Computed values

r2SCAN ΔSCF on r2SCAN+rVV10 geometries run on bare C54-TiSi2(001), surface Ti atom (bonded to 8 Si, and to Cl of the adsorbate; 0.1 Å above the adsorbate-free surface's top heavy atom; one of 2 alike) beside reacted SiH2Cl2 (split into SiH2 (on Si and Ti) and 2 × Cl (on Ti)), coverage 0.64 per nm² (remark: its lab check passed, but had no case like this; the thin slab distorts; the surface is metastable, as it has a lower form; other products may be lower) finished: EB(Ti 2p3/2) − EB(substrate Ti 2p3/2) = 0.89 eV, initial-state contribution to the substrate-referenced titanium 2p3/2 binding-energy shift = 1.14 eV, core-hole screening contribution to the Ti 2p3/2 BE shift relative to the substrate signal = -0.25 eV
RPBE ΔSCF on r2SCAN+rVV10 geometries run on (111) face of TiN with NH filling all positions of the missing next nitrogen layer, surface Ti atom (bonded to 6 N; 3.5 Å below the surface's top heavy atom; one of 12 alike) (remark: its lab check passed, but had no case like this; an idealized termination) finished: EB(Ti 2p3/2) − EB(substrate Ti 2p3/2) = -0.01 eV